First-principles data

Calculations on Ti4WC5 [P63/mmc] with r²SCAN yield a net spin moment of 0.00 μB/atom.
Calculations on W₂₈Tc₄Si₇ [P4mm, #99] with r²SCAN yield a net spin moment of 0.00 μB/atom.
With r²SCAN, we obtain for TaNiAs₂ [Pnma, #62] a net spin moment of 0.00 μB/atom.
Calculations on CaBe4SnO7 [P63mc] with r2SCAN+rVV10 yield a net spin moment of 0.00 μB/atom.
With r²SCAN, we obtain for Ba4Ta2O9 [P321] a net spin moment of 0.00 μB/atom.
With r2SCAN+rVV10, we obtain for Ca3HfP2Se2 [Cmmm] a net spin moment of 0.00 μB/atom.
With r2SCAN+rVV10, we obtain for SnSi₂O₆ [P1̄, #2] a net spin moment of 0.00 μB/atom.
Calculations on LaAg₁₆Ga₈Al₇Se₃₂ [P4̄, #81] with r²SCAN yield a net spin moment of 0.00 μB/atom.
With r²SCAN, we obtain for CaAl2S4 [I422] a net spin moment of 0.00 μB/atom.
Calculations on Y₂₀Zr₉N₃₂ [R32, #155] with HSE yield a net spin moment of 0.00 μB/atom.
With r²SCAN, we obtain for ordered Zr₀.₁₂₅Ti₀.₈₇₅N [Fm3̄m, #225] a net spin moment of 0.00 μB/atom.
Calculations on Na₇O₂(PO₄) [Cm, #8] with GGA-PBEsol yield a net spin moment of 0.00 μB/atom.
With r²SCAN, we obtain for Sc2Ta3N7 [C2/m] a net spin moment of 0.00 μB/atom.
Calculations on ScReO5 [Pnma] with r²SCAN yield a net spin moment of 0.00 μB/atom.
With r²SCAN, we obtain for L21 Ni₂HfAl a net spin moment of 0.00 μB/atom.
With r2SCAN+rVV10, we obtain for CsPd₂AlGe [I4/mmm, #139] a net spin moment of 0.00 μB/atom.